DFT results

* unsupported 8-cation-layer (011) slab cleaved from ferroelectric o-Hf0.5Zr0.5O2 (Pca21), polar axis: c, ordering: alternate Hf/Zr planes, positive-face adsorbate: F⁻, negative-face adsorbate: H⁺, coverage: 1 of each per 37 Å² cell: one-shot HSE06 on r2SCAN+rVV10 orbitals and geometries (remark: not checked against measurements) surface energy per unit area (mean of both faces, relative to the crystal and free HF at 0 K) 1.0 J m-2, formation energy relative to monoclinic P21/c bulk and gas-phase HF at 0 K 345.2 meV per cation, bulk energy difference ΔE, parent phase minus monoclinic (P21/c) phase 66.1 meV per cation
* unsupported 4-cation-layer (011) slab cleaved from ferroelectric o-ZrO2 (Pca21), P along c, 1 F⁻ adsorbed on the P+ surface and 1 F substituting for O on the P− surface per 38 Å²: r2SCAN on r2SCAN+rVV10 geometries (remark: not checked against measurements) surface energy per unit area (mean of both faces, relative to the crystal and free HF and H2O at 0 K) 0.8 J m-2, ΔE vs. bulk m-phase (P21/c) and free HF and H2O at 0 K 527.3 meV per cation, bulk energy difference ΔE, parent phase minus monoclinic (P21/c) phase 50.0 meV per cation, vacuum level on the side the polarization points toward minus that on the opposite side 1.80 eV
* a free-standing (110) film of 7 cation layers cut from monoclinic (P21/c) HfO2, bare: LDA on r2SCAN+rVV10 geometries (remark: not checked against measurements) surface energy per unit area (mean of both faces) 2.0 J m-2, E_rel (reference: bulk monoclinic P21/c) 660.0 meV per cation, absolute electrostatic potential energy difference between the vacuum regions on either side of the slab 0.06 eV
* free-standing brookite TiO2(100) slab with 8 cation layers, orientation given in the axes of a 9.2 × 5.4 × 5.1 Å cell, both faces clean: HSE06 on r2SCAN+rVV10 geometries (remark: not checked against measurements) surface energy per unit area (mean of both faces) 1.0 J m-2, absolute electrostatic potential energy difference between the vacuum regions on either side of the slab 0.02 eV